Calculated properties

[LDA] Ti2N2O in Cmc21, No. 36, +2.4% shear strain between [100] and [001] (remark: doubtful): directionally averaged hole effective mass (harmonic mean) = 1.705 mₑ
[GGA-PBE] YAlO3 in Imma: directionally averaged hole effective mass (harmonic mean) = 1.010 mₑ, Hill-averaged shear modulus GH = 98.17 GPa, Young's modulus (Voigt–Reuss–Hill average) = 250.3 GPa, total-energy difference E − E_Pm-3m = -106.7 meV per atom, Poisson's ratio νH in the Hill approximation = 0.275
[GLLB-SC] Sn5ZnO6 in Pmm2, -2% uniaxial strain along [010]: directionally averaged hole effective mass (harmonic mean) = 0.740 mₑ
[GGA-PBEsol] Ga4PAs3 in Pc, No. 7, +1% biaxial strain in the (010) plane: directionally averaged hole effective mass (harmonic mean) = 0.092 mₑ, E(ε) − E(0) = 1.977 meV per atom, average in-plane stress (tensile positive) = 1.555 GPa